Simulation summary

| Compound | Case | Theory | Remark | Result |
|---|---|---|---|---|
| amorphous gallium-zinc oxide (2:1 Ga:Zn) | Zn atom (bonded to 4 O; 3.89 Å from the defect) at an O vacancy holding one H (charge -1; as H on metal; the missing O was bonded to 2 Ga and 1 Zn; nearest metals Ga at 1.6 Å, Zn at 1.8 Å, Ga at 3.1 Å, Zn at 3.4 Å and Ga at 3.5 Å) | r2SCAN | such values missed their lab check; a learned potential made the glass; metals trap two of the electrons | electric quadrupole interaction constant C_Q(⁶⁷Zn) 16.6 MHz; quadrupolar asymmetry 0.35 |
| amorphous gallium-zinc oxide (1:5 Ga:Zn) | Zn atom (bonded to 3 O; to 4 O without the defect; 2.27 Å from the defect) at an O vacancy (charge +2; the missing O was bonded to 4 Zn; nearest metals Zn at 2.3 Å, Zn at 2.4 Å, Zn at 2.6 Å, Zn at 3.3 Å and Zn at 3.4 Å) | r2SCAN | such values missed their lab check; a learned potential made the glass | electric quadrupole interaction constant C_Q(⁶⁷Zn) 54.3 MHz; quadrupolar asymmetry 0.06 |
| amorphous oxide with a metal composition of In:Ga:Zn = 2:1:3 | Zn atom (bonded to 4 O; 2.62 Å from the defect) at an O vacancy holding one H (charge +1; as H on metal; the missing O was bonded to 1 In and 2 Zn; nearest metals Zn at 1.8 Å, In at 2.0 Å, Zn at 2.6 Å, Zn at 3.4 Å and Zn at 3.4 Å) | HSE06 on r²SCAN geometries | such values missed their lab check; a learned potential made the glass | electric quadrupole interaction constant C_Q(⁶⁷Zn) 27.5 MHz |
| amorphous oxide with a metal composition of In:Ga:Zn = 3:2:1 | Zn atom (bonded to 4 O; to 5 O without the defect; 2.43 Å from the defect) at interstitial H (charge +1; as a hydroxyl; nearest metals Zn at 2.4 Å, Ga at 2.5 Å, Zn at 2.5 Å, In at 2.9 Å and In at 3.1 Å) | r2SCAN | such values missed their lab check; a learned potential made the glass | electric quadrupole interaction constant C_Q(⁶⁷Zn) 33.6 MHz; quadrupolar asymmetry 0.55 |